{"compound": "rhombohedral MgLa2GeO6", "space_group": "R-3", "system": "carbon at the oxygen position, 16.7% C", "method": "DFT (PBEsol)", "cell spin magnetic moment [μB]": 2, "maximum site-projected spin moment [μB]": 0.990}
{"compound": "Mg2PN3", "space_group": "Cmc21", "system": "Cd substituting for P, 12.5% Cd", "method": "WC", "cell spin magnetic moment [μB]": 3, "maximum site-projected spin moment [μB]": 0.722}
{"compound": "tetragonal LaGe2TaO8", "space_group": "I-4", "system": "strontium at the lanthanum position, 1 in 4", "method": "DFT (PBEsol)", "remark": "doubtful", "cell spin magnetic moment [μB]": 0.497, "maximum site-projected spin moment [μB]": 0.021}
{"compound": "In2Ga3PSb4", "space_group": "Cm", "system": "neutral Sb vacancy (next to 3 Ga and 1 In), 30-atom cell", "method": "r2SCANh", "remark": "doubtful", "cell spin magnetic moment [μB]": 1}
{"compound": "orthorhombic SrHgGeSe4", "space_group": "Ama2", "system": "phosphorus at the selenium position (site 1 of 3), 1 in 16", "method": "DFT (PBEsol)", "remark": "doubtful: the cell isn't fully relaxed", "cell spin magnetic moment [μB]": 0.334, "maximum site-projected spin moment [μB]": 0.111}
{"compound": "triclinic CrGe2F6", "space_group": "P-1", "system": "neutral chromium vacancy, 36-atom cell", "method": "BEEF-vdW", "cell spin magnetic moment [μB]": 10, "maximum site-projected spin moment [μB]": 3.689}
{"compound": "LaTaN2O", "space_group": "Pmc21", "system": "neutral Ta vacancy, 40-atom cell", "method": "DFT-LDA", "remark": "doubtful: the moment doesn't fit the electron count, so bands are partly filled on this k-mesh", "cell spin magnetic moment [μB]": 2.868, "maximum site-projected spin moment [μB]": 0.522}
{"compound": "monoclinic CrSeI", "space_group": "P21/m", "system": "antimony at the selenium position, 1 in 8", "method": "SCAN+rVV10", "cell spin magnetic moment [μB]": 23, "maximum site-projected spin moment [μB]": 3.157}
{"compound": "orthorhombic Pb2FeNbO6", "space_group": "Amm2", "system": "neutral lead vacancy, 30-atom cell", "method": "HISS", "remark": "not the ground state", "cell spin magnetic moment [μB]": 13, "maximum site-projected spin moment [μB]": 3.937}
{"compound": "RhAlCl6", "system": "nickel at the rhodium position in a sheet, 1 in 4", "method": "DFT (PBEsol)", "cell spin magnetic moment [μB]": 1, "maximum site-projected spin moment [μB]": 0.812}
{"compound": "Ca2LaRuO6", "space_group": "R-3", "system": "Re substituting for Ru, 1 in 4", "method": "WC", "remark": "doubtful", "cell spin magnetic moment [μB]": 7, "maximum site-projected spin moment [μB]": 1.695}
{"compound": "rhombohedral Ga4Al3P2As5", "space_group": "R3m", "system": "iron at the gallium position (site 3 of 4), 1 in 12", "method": "DFT (PBEsol)", "remark": "doubtful: it relaxed to a cell whose proportions differ from the given one's by over 8%", "cell spin magnetic moment [μB]": 3.998, "maximum site-projected spin moment [μB]": 2.943}